We ran r²SCAN+rVV10//rev-vdW-DF2 on the reaction Sc(Me-amd)Cp2* → Sc(CH3NC(CH3)NCH2)Cp2* + H* on Sc/Si-terminated ScSi(010) (axes c < a < b) (Me-amd: N,N'-dimethylacetamidinate) (remark: the same calculation in rev-vdW-DF2 missed its lab check; further bonds break past the saddle) and found that its E$_{TS}$ − E(gas-phase reactant) is -1.53 eV. We ran rev-vdW-DF2 on loss of one H from BH$_2$OC(CH$_3$)(CHC(CH$_3$)(O))* to form BHOC(CH$_3$)(CHC(CH$_3$)(O))* and H* on rhodium (100) (remark: this method missed its lab check) and found that its E$_{TS}$ − E(gas-phase reactant) is -1.91 eV. We ran rev-vdW-DF2 on the reaction MoO2F2* → MoO2F* + F* on Mo(110) precovered with 10.7 O per nm² (1.12 nm² cell) (remark: this method missed its lab check on clean surfaces' barriers; the layer has a lower arrangement that the search missed; the layer rearranges into a higher form than its reference, and a lower one may exist) and found that its E$_{TS}$ − E(gas-phase reactant) is -2.30 eV and its transition-state destabilisation relative to the clean surface, both energies referenced to the gas (positive = less stable) is 1.30 eV. When IrCl(CO)$_3$* → Ir(CO)$_3$* + Cl* on Ir(111) precovered with 5.8 NH/nm² (surface cell area 1.03 nm²) is calculated with optB88-vdW//rev-vdW-DF2 (remark: the same calculation in rev-vdW-DF2 missed its lab check on clean surfaces' barriers; the saddle has no imaginary mode on a rigid slab), the E$_{TS}$ − E(gas-phase reactant) is -2.39 eV and the transition-state destabilisation relative to the clean surface, both energies referenced to the gas (positive = less stable) is 0.69 eV. When the step CH$_3$CH(CH$_3$)OH* → CH$_3$CH(CH$_2$)OH* + H* on p-cymene-precovered Ru(0001) (0.6 p-cymene/nm²) (1.59 nm² cell, cymene: p-cymene) is calculated with RPBE//rev-vdW-DF2 (remark: any barrier to entering the layer is left out), the E$_{TS}$ − E(gas-phase reactant) is 1.10 eV. When MoO$_2$Cl$_2$(ads) → MoOCl$_2$(ads) + O(ads) on Mo$_3$Si(110) (Si termination, Si precoverage 8.9 nm⁻²) (surface cell area 1.35 nm²) is calculated with RPBE//rev-vdW-DF2, the E$_{TS}$ − E(gas-phase reactant) is -0.55 eV and the transition-state destabilisation relative to the clean surface, both energies referenced to the gas (positive = less stable) is -0.13 eV. We ran RPBE//rev-vdW-DF2 on F transfer from adsorbed SiF$_3$CH$_3$ to the Ni/Si-terminated NiSi(010) surface (unit cell with b < a < c) to give SiF$_2$CH$_3$* and F* and found that its E$_{TS}$ − E(gas-phase reactant) is 1.26 eV. We ran r²SCAN+rVV10//rev-vdW-DF2 on the surface reaction SiH$_3$N(C(CH$_3$)(NCH$_3$))(CH$_3$)(ads) → Me-amd(ads) + SiH$_3$(ads) on Co(0001) (Me-amd: N,N'-dimethylacetamidinate) (remark: the same calculation in rev-vdW-DF2 missed its lab check; it probably has a faster way to split; only an estimate, as no saddle converged; a reactant or product has no intact minimum) and found that its E$_{TS}$ − E(gas-phase reactant) is -0.41 eV. When the reaction H2* → 2 H* on Si-terminated IrSi(011) (axes b < a < c) precovered with 15.3 Si per nm² (surface cell area 1.57 nm²) is calculated with optB88-vdW//rev-vdW-DF2 (remark: the same calculation in rev-vdW-DF2 missed its lab check on clean surfaces' barriers; the layer is metastable), the E$_{TS}$ − E(gas-phase reactant) is 0.50 eV. We ran RPBE//rev-vdW-DF2 on the surface reaction SiH$_4$* → SiH$_3$* + H* on CsCl-type RuSi (110), Ru/Si-terminated, carrying 13.4 O per nm² beforehand (surface cell area 0.97 nm²) (remark: the layer has a lower arrangement that the search missed; the surface itself rearranges; counts from the reactant's rearranged layer; the top may be too high, as its layer is in a higher form than the reactant's; may include a further rebuilding of the surface; DFT didn't follow the whole path; an earlier saddle may be higher) and found that its E$_{TS}$ − E(gas-phase reactant) is 1.12 eV. We ran optB88-vdW//rev-vdW-DF2 on AlF$_3$(a) → AlF$_2$(a) + F(a) on Al-terminated Al$_3$Ta(110) predosed to a coverage of 8.6 C atoms/nm² (surface cell area 1.4 nm²) (remark: the same calculation in rev-vdW-DF2 missed its lab check on clean surfaces' barriers; the layer has a lower arrangement that the search missed; the surface itself rearranges; counts from the reactant's rearranged layer; the top may be too high, as its layer is in a higher form than the reactant's; may include a further rebuilding of the surface; any barrier to entering the layer is left out) and found that its E$_{TS}$ − E(gas-phase reactant) is -2.45 eV. When the reaction Al(CH3)3* → Al(CH3)2* + CH3* on Al/Ni-terminated NiAl(110) precovered with 3.0 (EtCp) per nm² (surface cell area 1.64 nm²) is calculated with optB88-vdW//rev-vdW-DF2 (remark: the same calculation in rev-vdW-DF2 missed its lab check on clean surfaces' barriers; the saddle has no imaginary mode on a rigid slab; the layer rearranges into a higher form than its reference, and a lower one may exist; any barrier to entering the layer is left out; the top lies below the separated reactants or products), the E$_{TS}$ − E(gas-phase reactant) is -0.23 eV. We ran optB88-vdW//rev-vdW-DF2 on the elementary step SiH$_2$I$_2$* → SiHI$_2$* + H* on the Pt-precovered (17.7 per nm²) Si-terminated PtSi(011) surface, axes b < a < c (surface cell area 1.58 nm²) (remark: the same calculation in rev-vdW-DF2 missed its lab check on clean surfaces' barriers; the saddle is mainly another motion than the bond's breaking) and found that its E$_{TS}$ − E(gas-phase reactant) is -1.39 eV and its transition-state destabilisation relative to the clean surface, both energies referenced to the gas (positive = less stable) is -1.19 eV. When cleavage of SiH$_3$N(CH$_3$)$_2$* into SiH$_2$N(CH$_3$)$_2$* + H* on a TaSi$_2$(10$\bar{1}$2) slab terminated by Si and pre-covered by 7.9 CH$_3$O per nm² (surface cell area 1.53 nm²) is calculated with r²SCAN+rVV10//rev-vdW-DF2 (remark: the same calculation in rev-vdW-DF2 missed its lab check on clean surfaces' barriers; the layer has a lower arrangement that the search missed; the surface itself rearranges; counts from the reactant's rearranged layer; the top may be too high, as its layer is in a higher form than the reactant's; the search may have missed a lower arrangement of the layer; may include a further rebuilding of the surface), the E$_{TS}$ − E(gas-phase reactant) is 0.38 eV. When SiFI3(ads) → SiI3(ads) + F(ads) on HfSi(210) (Si termination, b < c < a setting) is calculated with rev-vdW-DF2 (remark: this method missed its lab check; it probably has a faster way to split), the E$_{TS}$ − E(gas-phase reactant) is -1.36 eV. We ran optB88-vdW//rev-vdW-DF2 on the reaction Cu(dmap)2* → Cu(dmap)* + dmap* on Al-terminated θ-CuAl2(001) precovered with 16.4 H per nm² (1.83 nm² cell, dmap: 1-dimethylamino-2-propoxide) (remark: the same calculation in rev-vdW-DF2 missed its lab check on clean surfaces' barriers; the surface itself rearranges; the layer rearranges into a higher form than its reference, and a lower one may exist; may include a further rebuilding of the surface; the top lies below the separated reactants or products) and found that its E$_{TS}$ − E(gas-phase reactant) is -3.71 eV. When NH$_3$(a) → NH$_2$(a) + H(a) on Si-terminated NbSi$_2$(10$\bar{1}$2) predosed to a coverage of 5.9 N atoms/nm² (surface cell area 1.53 nm²) is calculated with r²SCAN+rVV10//rev-vdW-DF2 (remark: the same calculation in rev-vdW-DF2 missed its lab check on clean surfaces' barriers; the layer has a lower arrangement that the search missed; the surface itself rearranges; counts from the reactant's rearranged layer; the top may be too high, as its layer is in a higher form than the reactant's; any barrier to entering the layer is left out), the E$_{TS}$ − E(gas-phase reactant) is -0.18 eV. We ran RPBE//rev-vdW-DF2 on AlCl3* → AlCl2* + Cl* on Ti-precovered, Al-terminated Al3Ti(110) (17.9 Ti/nm²) (1.4 nm² surface supercell) (remark: the surface itself rearranges; the program warned about an electronic state) and found that its E$_{TS}$ − E(gas-phase reactant) is -2.47 eV and its transition-state destabilisation relative to the clean surface, both energies referenced to the gas (positive = less stable) is -1.50 eV. When the reaction AlCl* → Al* + Cl* on Al/Rh-terminated RhAl(110) precovered with 8.9 O per nm² (1.01 nm² cell) is calculated with RPBE//rev-vdW-DF2 (remark: the saddle has no imaginary mode on a rigid slab; the surface itself rearranges; the layer rearranges into a higher form than its reference, and a lower one may exist; may include a further rebuilding of the surface; any barrier to entering the layer is left out), the E$_{TS}$ − E(gas-phase reactant) is -2.25 eV. We ran optB88-vdW//rev-vdW-DF2 on the reaction HI* → H* + I* on Al/Ir-terminated IrAl(110) precovered with 4.9 I per nm² (1.02 nm² cell) (remark: the same calculation in rev-vdW-DF2 missed its lab check on clean surfaces' barriers; any barrier to entering the layer is left out) and found that its E$_{TS}$ − E(gas-phase reactant) is -0.42 eV. When the reaction SiHCl3* → SiCl3* + H* on Si-terminated CoSi2(111) precovered with 6.3 CH2CHCH2 per nm² (1.12 nm² cell) is calculated with optB88-vdW//rev-vdW-DF2 (remark: the same calculation in rev-vdW-DF2 missed its lab check on clean surfaces' barriers; the barrier may be too high, as the path starts above the reactants' lowest state; the surface itself rearranges; the layer rearranges into a higher form than its reference, and a lower one may exist; the search may have missed a lower arrangement of the layer; the barrier may be too low, as DFT didn't follow the whole path), the E$_{TS}$ − E(gas-phase reactant) is 1.47 eV. When the reaction RuCl2(CO)3* → RuCl2(CO)2* + CO* on Al-terminated RuAl(100) precovered with 1.9 CH3CH(CH2)CH3 per nm² (1.07 nm² surface supercell) is calculated with RPBE//rev-vdW-DF2, the E$_{TS}$ − E(gas-phase reactant) is -1.34 eV and the transition-state destabilisation relative to the clean surface, both energies referenced to the gas (positive = less stable) is 0.83 eV. When the reaction SiH3N(CH3)2* → SiH2N(CH3)2* + H* on Si-terminated tetragonal WSi2(112) precovered with 6.4 Br per nm² (1.24 nm² cell) is calculated with rev-vdW-DF2 (remark: this method missed its lab check on clean surfaces' barriers; the layer has a lower arrangement that the search missed; the surface itself rearranges; the layer rearranges into a higher form than its reference, and a lower one may exist; DFT didn't follow the whole path), the E$_{TS}$ − E(gas-phase reactant) is 0.58 eV. When the reaction Si3H8* → SiH3SiH2SiH2* + H* on Si-terminated C54-TiSi2(111) precovered with 10.3 CH3 per nm² (1.36 nm² cell) is calculated with r²SCAN+rVV10//rev-vdW-DF2 (remark: the same calculation in rev-vdW-DF2 missed its lab check on clean surfaces' barriers; the layer has a lower arrangement that the search missed; the surface itself rearranges; the layer rearranges into a lower form than its reference; may include a further rebuilding of the surface; the barrier may be too low, as DFT didn't follow the whole path), the E$_{TS}$ − E(gas-phase reactant) is 1.34 eV. We ran RPBE//rev-vdW-DF2 on the reaction AlH(CH3)2* → AlH(CH3)* + CH3* on Al/Sc-terminated Al3Sc(111) precovered with 10.3 Sc per nm² (1.16 nm² cell) (remark: the program warned about an electronic state; further bonds break past the saddle) and found that its E$_{TS}$ − E(gas-phase reactant) is -1.58 eV. We ran RPBE//rev-vdW-DF2 on the reaction AlH(CH3)2* → Al(CH3)2* + H* on Al-terminated γ-TiAl(110) precovered with 8.8 Cl per nm² (1.37 nm² cell) (remark: the layer has a lower arrangement that the search missed; the surface itself rearranges; counts from the reactant's rearranged layer; the top may be too high, as its layer is in a higher form than the reactant's; the search may have missed a lower arrangement of the layer; may include a further rebuilding of the surface; the layer is metastable; any barrier to entering the layer is left out) and found that its E$_{TS}$ − E(gas-phase reactant) is -0.09 eV.